NaYMgWO6 (P21), holes
functional: r²SCAN + spin-orbit coupling
remark: The holes are so heavy that they may hop rather than move in bands, which the calculation assumes
thermopower S with 1e+18 carriers/cm³ at 600 K: 837 μV/K
thermopower S with 1e+19 carriers/cm³ at 600 K: 639 μV/K
thermopower S with 1e+20 carriers/cm³ at 600 K: 440 μV/K
thermopower S with 1e+21 carriers/cm³ at 600 K: 243 μV/K

Al6C3N2 (R-3m), electrons
functional: r²SCAN + spin-orbit coupling
remark: The undoped crystal's own electrons and holes change the coefficient by 10 μV/K or more up to 10²⁰ per cm³ at 300 K, up to 10²⁰ at 600 K and up to 10²⁰ at 900 K, and the second set's often at heavier doping and lower temperature too. Those values hang on the gap, and on giving electrons and holes the same relaxation time. r2SCAN can close a real gap. HSE06 gives these bands a gap of 0.40 eV
thermopower S with 1e+18 carriers/cm³ at 600 K: -81 μV/K
thermopower S with 1e+19 carriers/cm³ at 600 K: -82 μV/K
thermopower S with 1e+20 carriers/cm³ at 600 K: -94 μV/K
thermopower S with 1e+21 carriers/cm³ at 600 K: -43 μV/K

Al5P3Se3 (Pmm2), electrons in the conduction band
functional: HSE06 + spin-orbit coupling
thermopower S with 1e+18 carriers/cm³ at 600 K: -514 μV/K
thermopower S with 1e+19 carriers/cm³ at 600 K: -321 μV/K
thermopower S with 1e+20 carriers/cm³ at 600 K: -159 μV/K
thermopower S with 1e+21 carriers/cm³ at 600 K: -55 μV/K

rhombohedral NbLiO3 (R3c), p-type conduction
functional: HSE06 + spin-orbit coupling
thermopower S with 1e+18 carriers/cm³ at 600 K: 857 μV/K
thermopower S with 1e+19 carriers/cm³ at 600 K: 659 μV/K
thermopower S with 1e+20 carriers/cm³ at 600 K: 462 μV/K
thermopower S with 1e+21 carriers/cm³ at 600 K: 269 μV/K

In4AsP3 (P-43m), electrons in the conduction band
functional: HSE06 + spin-orbit coupling
thermopower S with 1e+18 carriers/cm³ at 600 K: -257 μV/K
thermopower S with 1e+19 carriers/cm³ at 600 K: -101 μV/K

AgAsS2 (R-3), p-type conduction
functional: HSE06 + spin-orbit coupling
thermopower S with 1e+18 carriers/cm³ at 600 K: 768 μV/K
thermopower S with 1e+19 carriers/cm³ at 600 K: 569 μV/K
thermopower S with 1e+20 carriers/cm³ at 600 K: 371 μV/K
thermopower S with 1e+21 carriers/cm³ at 600 K: 170 μV/K

Ba2SrB2O6 (C2/m), electrons in the conduction band
functional: HSE06 + spin-orbit coupling
thermopower S with 1e+18 carriers/cm³ at 600 K: -530 μV/K
thermopower S with 1e+19 carriers/cm³ at 600 K: -333 μV/K
thermopower S with 1e+20 carriers/cm³ at 600 K: -152 μV/K
thermopower S with 1e+21 carriers/cm³ at 600 K: -43 μV/K

calcium copper sulfide CaCu2S2 (P-3m1), p-type conduction
functional: HSE06 + spin-orbit coupling
thermopower S with 1e+18 carriers/cm³ at 600 K: 667 μV/K
thermopower S with 1e+19 carriers/cm³ at 600 K: 469 μV/K
thermopower S with 1e+20 carriers/cm³ at 600 K: 278 μV/K
thermopower S with 1e+21 carriers/cm³ at 600 K: 113 μV/K

calcium palladium germanide Ca2Pd2Ge (Fdd2), electrons in the conduction band
functional: r²SCAN + spin-orbit coupling
remark: The undoped crystal's own electrons and holes change the coefficient by 10 μV/K or more up to 10²¹ per cm³ at 300 K, up to 10²¹ at 600 K and up to 10²¹ at 900 K, and the second set's often at heavier doping and lower temperature too. Those values hang on the overlap, and on giving electrons and holes the same relaxation time. HSE06 gives these bands no gap
thermopower S with 1e+18 carriers/cm³ at 600 K: -9 μV/K
thermopower S with 1e+19 carriers/cm³ at 600 K: -10 μV/K
thermopower S with 1e+20 carriers/cm³ at 600 K: -13 μV/K
thermopower S with 1e+21 carriers/cm³ at 600 K: -33 μV/K

ZnSiSb2 (I-42d), electrons
functional: HSE06 + spin-orbit coupling
thermopower S with 1e+18 carriers/cm³ at 600 K: -625 μV/K
thermopower S with 1e+19 carriers/cm³ at 600 K: -428 μV/K
thermopower S with 1e+20 carriers/cm³ at 600 K: -238 μV/K
thermopower S with 1e+21 carriers/cm³ at 600 K: -93 μV/K

AlTeO3F (P21/c), electrons in the conduction band
functional: r²SCAN + spin-orbit coupling
thermopower S with 1e+18 carriers/cm³ at 600 K: -745 μV/K
thermopower S with 1e+19 carriers/cm³ at 600 K: -547 μV/K
thermopower S with 1e+20 carriers/cm³ at 600 K: -350 μV/K
thermopower S with 1e+21 carriers/cm³ at 600 K: -159 μV/K

GaSr2GeP (P21/m), electrons in the conduction band
functional: HSE06 + spin-orbit coupling
thermopower S with 1e+18 carriers/cm³ at 600 K: -37 μV/K
thermopower S with 1e+19 carriers/cm³ at 600 K: -397 μV/K
thermopower S with 1e+20 carriers/cm³ at 600 K: -240 μV/K
thermopower S with 1e+21 carriers/cm³ at 600 K: -75 μV/K

AgInP2Se6 (P-31c), electrons
functional: HSE06 + spin-orbit coupling
thermopower S with 1e+18 carriers/cm³ at 600 K: -388 μV/K
thermopower S with 1e+19 carriers/cm³ at 600 K: -200 μV/K
thermopower S with 1e+20 carriers/cm³ at 600 K: -70 μV/K

ZnGeAsP (I212121), p-type conduction
functional: HSE06 + spin-orbit coupling
thermopower S with 1e+18 carriers/cm³ at 600 K: 570 μV/K
thermopower S with 1e+19 carriers/cm³ at 600 K: 374 μV/K
thermopower S with 1e+20 carriers/cm³ at 600 K: 197 μV/K
thermopower S with 1e+21 carriers/cm³ at 600 K: 77 μV/K

Ba2SrP2O8 (R-3m), p-type conduction
functional: r²SCAN + spin-orbit coupling
thermopower S with 1e+18 carriers/cm³ at 600 K: 776 μV/K
thermopower S with 1e+19 carriers/cm³ at 600 K: 578 μV/K
thermopower S with 1e+20 carriers/cm³ at 600 K: 381 μV/K
thermopower S with 1e+21 carriers/cm³ at 600 K: 190 μV/K

TiTeSe4 (Imma), p-type conduction
functional: r²SCAN + spin-orbit coupling
remark: The undoped crystal's own electrons and holes change the coefficient by 10 μV/K or more up to 10¹⁸ per cm³ at 300 K, up to 10¹⁹ at 600 K and up to 10²⁰ at 900 K, and the second set's often at heavier doping and lower temperature too. Those values hang on the gap, and on giving electrons and holes the same relaxation time. r2SCAN usually makes a gap too narrow. HSE06 gives these bands a gap of 0.45 eV
thermopower S with 1e+18 carriers/cm³ at 600 K: 105 μV/K
thermopower S with 1e+19 carriers/cm³ at 600 K: 158 μV/K
thermopower S with 1e+20 carriers/cm³ at 600 K: 121 μV/K

Ga2BaGeSe6 (P1), electrons in the conduction band
functional: HSE06 + spin-orbit coupling
thermopower S with 1e+18 carriers/cm³ at 600 K: -677 μV/K
thermopower S with 1e+19 carriers/cm³ at 600 K: -478 μV/K
thermopower S with 1e+20 carriers/cm³ at 600 K: -282 μV/K
thermopower S with 1e+21 carriers/cm³ at 600 K: -103 μV/K

barium palladium aluminum oxide Ba3PdAl10O20 (C2/m), p-type conduction
functional: HSE06 + spin-orbit coupling
thermopower S with 1e+18 carriers/cm³ at 600 K: 718 μV/K
thermopower S with 1e+19 carriers/cm³ at 600 K: 519 μV/K
thermopower S with 1e+20 carriers/cm³ at 600 K: 319 μV/K
thermopower S with 1e+21 carriers/cm³ at 600 K: 109 μV/K

α-quartz-type AlPO4, electrons in the conduction band
functional: HSE06 + spin-orbit coupling
thermopower S with 1e+18 carriers/cm³ at 600 K: -496 μV/K
thermopower S with 1e+19 carriers/cm³ at 600 K: -300 μV/K
thermopower S with 1e+20 carriers/cm³ at 600 K: -126 μV/K

CuAu-type InCuSe2, electrons in the conduction band
functional: r²SCAN + spin-orbit coupling
remark: The undoped crystal's own electrons and holes change the coefficient by 10 μV/K or more up to 10¹⁸ per cm³ at 300 K, up to 10¹⁹ at 600 K and up to 10¹⁹ at 900 K, and the second set's often at heavier doping and lower temperature too. Those values hang on the gap, and on giving electrons and holes the same relaxation time. r2SCAN usually makes a gap too narrow
thermopower S with 1e+18 carriers/cm³ at 600 K: -70 μV/K
thermopower S with 1e+19 carriers/cm³ at 600 K: -89 μV/K

Ba7Bi4O (C2/m), electrons
functional: HSE06 + spin-orbit coupling
thermopower S with 1e+18 carriers/cm³ at 600 K: -615 μV/K
thermopower S with 1e+19 carriers/cm³ at 600 K: -419 μV/K
thermopower S with 1e+20 carriers/cm³ at 600 K: -239 μV/K
thermopower S with 1e+21 carriers/cm³ at 600 K: -77 μV/K

Na2AuBi intermetallic (Cmcm), electrons in the conduction band
functional: HSE06 + spin-orbit coupling
thermopower S with 1e+18 carriers/cm³ at 600 K: -199 μV/K
thermopower S with 1e+19 carriers/cm³ at 600 K: -302 μV/K
thermopower S with 1e+20 carriers/cm³ at 600 K: -137 μV/K
thermopower S with 1e+21 carriers/cm³ at 600 K: -54 μV/K

In4CdAs4Se (R3m), electrons in the conduction band
functional: r²SCAN + spin-orbit coupling
remark: The undoped crystal's own electrons and holes change the coefficient by 10 μV/K or more up to 10¹⁸ per cm³ at 600 K and up to 10¹⁸ at 900 K, and the second set's often at heavier doping and lower temperature too. Those values hang on the gap, and on giving electrons and holes the same relaxation time. r2SCAN usually makes a gap too narrow. HSE06 gives these bands a gap of 0.35 eV
thermopower S with 1e+18 carriers/cm³ at 600 K: -113 μV/K
thermopower S with 1e+19 carriers/cm³ at 600 K: -70 μV/K

Ruddlesden-Popper Al2Sm2SrO7, p-type conduction
functional: HSE06
thermopower S with 1e+18 carriers/cm³ at 600 K: 727 μV/K
thermopower S with 1e+19 carriers/cm³ at 600 K: 529 μV/K
thermopower S with 1e+20 carriers/cm³ at 600 K: 334 μV/K
thermopower S with 1e+21 carriers/cm³ at 600 K: 164 μV/K